(10-10) Sn2AuCo3 surface [P-3m1], 3.7 Å film; LDA; net magnetic moment μ: 0.8 μ_B/atom
Tl2O [R-3m], freestanding sheet, 2 layers; rev-vdW-DF2; directional harmonic mean hole mass ⟨1/m_h*⟩⁻¹: 0.403 m0
Zn4LaMg2 [I4/mmm]; PBEsol+D3(BJ) (remark: doubtful); average DOS within approximately ±0.2 eV of the Fermi level: 0.444 states/eV per atom
(10-10) InPtTh surface [P-62m], 19.5 Å film; HSE03; computed energy band gap: 0.0 eV
(010) RuTi3Zr2N6 surface [C2/m], 9.2 Å film; SG4 (remark: doubtful: it includes the strain energy of another functional's geometry); surface energy per unit area: 2.6 J/m2
Hf3S2Se2Te2 [C2], neutral Te-on-S antisite, 27-atom cell; HSE06+D3(BJ); computed maximum bandgap in the neighbourhood of the Fermi energy: 0.647 eV; computed gap between the highest occupied and lowest unoccupied levels: 0.647 eV
ScPt5Pd2 [I4/mmm], neutral Sc vacancy, 32-atom cell, from the pure elements; r2SCAN+SOC (remark: doubtful: it includes the strain energy of another functional's geometry); defect formation energy: 5.2 eV
Zn3NiZr4 [P4/mmm], Hg_Zn (site 2 of 2), 1 in 12; GGA-PBEsol; substitutional energy: 0.3 eV